* pristine aluminum (111) substrate, surface Al atom (bonded to 9 Al, and to Mo of the adsorbate; 0.1 Å below the adsorbate-free surface's top heavy atom) beside intact adsorbed MoCl5, coverage 0.91 × 10¹⁴ cm⁻²: PBEsol ΔSCF on r2SCAN+rVV10 geometries (remark: its lab check passed, but had no case like this; may be in another magnetic state) binding energy of the Al 2p3/2 photoemission line (zero at the Fermi level, calibrated using one measured line) 71.65 eV, Al 2p3/2 binding energy shift relative to the substrate peak -1.00 eV